r²SCAN gives monoclinic TlAuI6 (thallium gold iodide) [C2/m] a cell volume per atom of 43 Å^3/atom.
PET-OMat-S (machine-learned potential) predicts that hexagonal intermetallic Co12Cu3Pd [P-6m2] has a cell volume per atom of 11 Å^3/atom.